Calculated properties

Compound; Space group; System; Theory; Remark; Result
Mn2OS; P-6m2, No. 187; P = 10 GPa; GGA-PBE; -; "mean density of states in a window of roughly ±0.2 eV centred on E_F 0.697 states/eV per atom; mean magnitude of the group velocity on the Fermi surface 2.719 10⁵ m/s; near-E_F spin polarization -15.66 %; highest spin moment of any atom 2.526 Bohr magnetons"
LaH3; Fm-3m; -1% uniaxial strain along [110]; GGA-PBE; doubtful; mean density of states in a window of roughly ±0.2 eV centred on E_F 0.023 states/eV per atom
CsCl-type RhAl; -; -; GGA-PBEsol; -; "mean density of states in a window of roughly ±0.2 eV centred on E_F 0.269 states/eV per atom; mean magnitude of the group velocity on the Fermi surface 5.707 10⁵ m/s; modulus of rigidity (Hill average) 100.0 GPa; Young's modulus (Voigt–Reuss–Hill average) 259.5 GPa; elastic tensor component C11 314.4 GPa; elastic tensor component C12 162.6 GPa"
intermetallic Au3Zn; Pm-3m, No. 221; -; revPBE; -; "mean density of states in a window of roughly ±0.2 eV centred on E_F 0.315 states/eV per atom; mean magnitude of the group velocity on the Fermi surface 9.909 10⁵ m/s"
CaRuO2Te; P4/mmm; -; GGA-PBEsol; -; mean density of states in a window of roughly ±0.2 eV centred on E_F 0.634 states/eV per atom
intermetallic Ni3Al4; C2/m, No. 12; +1% strain applied along the [010] axis; GGA-PBE; -; mean density of states in a window of roughly ±0.2 eV centred on E_F 0.502 states/eV per atom
intermetallic TaVRu2; P4/mmm, No. 123; biaxial ε_∥ = -2.25%, (001) plane; DFT-LDA; -; "mean density of states in a window of roughly ±0.2 eV centred on E_F 0.855 states/eV per atom; mean magnitude of the group velocity on the Fermi surface 3.996 10⁵ m/s"
TaNbC2; R-3m; +0.75% uniaxial strain along [0001]; GGA-PBEsol; -; "mean density of states in a window of roughly ±0.2 eV centred on E_F 0.336 states/eV per atom; mean magnitude of the group velocity on the Fermi surface 7.513 10⁵ m/s; energy relative to the unstrained structure 0.855 meV atom⁻¹; σ_uniaxial (tensile > 0) 3.360 GPa"